At the HSE06 level, AlGaSeSTe (Cc) shows a median of the energy distribution of optical transitions of 6.395 eV and an excess enthalpy over a mechanical mixture of Cc Ga2SeSTe and Cc Al2SeSTe of 7.693 meV per atom.

At the vdW-DF-C09 level, the Cs2PtF6(110) surface (Fm-3m) (6.3 Å film) (remark: doubtful: it includes the strain energy of another functional's geometry) shows a γ_surf of 0.29 J/m^2.

At the HSE06 level, the KCl2(010) surface (C2/m) (8.7 Å film) shows a γ_surf of 0.26 J/m^2.

At the HSE06 level, the YB6(110) surface (Pm-3m) (11.5 Å film) shows a computed bandgap of 0.00 eV.

According to TM, the CaPt2GaSi(100) surface (P4/nmm) (8.3 Å film) (remark: doubtful: it includes the strain energy of another functional's geometry) has a γ_surf of 1.30 J/m^2.

According to r2SCAN, the GdHg(110) surface (Pm-3m) (7.8 Å film) has a DOS near EF (about ±0.2 eV) of 0.825 states/eV per atom, a spin polarization near EF of 24.38 % and a highest spin magnetic moment among all atomic sites of 7.529 Bohr magnetons.

At the optPBE-vdW level, the Ba_Sr defect in Sr2CaZn3Sn4 (C222) (1 in 6) shows a DOS near EF (about ±0.4 eV) of 0.298 states/eV per atom.

According to r2SCAN, the Ti_Ga defect in chalcopyrite CuGaS2 (I-42d) (25% Ti) has a total spin moment per cell of 1 Bohr magnetons and a highest spin magnetic moment among all atomic sites of 0.803 Bohr magnetons.

According to r2SCAN50, the V_O⁰ defect (3-fold site) in CaNi2P2O8 (R-3) (52-atom cell) has a computed maximum gap around the Fermi energy of 8.829 eV, a computed energy separation between the highest filled and lowest empty states of 8.829 eV, a total spin moment per cell of 0.000 Bohr magnetons and a highest spin magnetic moment among all atomic sites of 1.842 Bohr magnetons.

At the PBEsol level, Fe9CoPt2 (P4/mmm) shows a cell parameter a of 4.019 Å and a unit-cell parameter c of 8.948 Å.

According to PBEsol, Mg2CoRhSi (Pmc2_1) has a DOS near EF (about ±0.4 eV) of 0.502 states/eV per atom and an excess enthalpy over a mechanical mixture of P4/mbm Mg2Co2Si and P4/mbm Mg2Rh2Si of 0.727 meV per atom.

According to GAM, the Se_S defect (site 4 of 8) in Ta2NbWS8 (P3m1) (1 in 32) (remark: doubtful: it includes the strain energy of another functional's geometry) has an energy of substitution of 0.41 eV.

At the r2SCAN level, the O_F defect in SrCuF4 (I4/mcm) (1 in 16) shows a total spin moment per cell of 5 Bohr magnetons and a highest spin magnetic moment among all atomic sites of 0.989 Bohr magnetons.

According to PBEsol, the Ru_Nb defect (site 1 of 2) in beta-BiNbO4 (1 in 4) has a total spin moment per cell of 3 Bohr magnetons and a highest spin magnetic moment among all atomic sites of 1.446 Bohr magnetons.

At the r2SCAN level, ordered In0.5Al0.5Se0.25S0.75 (Cm) shows a mass per unit volume of 3.565 g/cm³, an average distance from each atom to its closest neighbor of 2.392 Å, a cell parameter a of 10.79 Å, a unit-cell parameter b of 5.817 Å, a unit-cell parameter c of 6.824 Å and a lattice parameter β (conventional cell) of 93.74 °.

According to rVV10, the Ca_Ga defect in beta-GaS (P6_3/mmc) (1 in 16) has a computed energy separation between the highest filled and lowest empty states of 0.035 eV.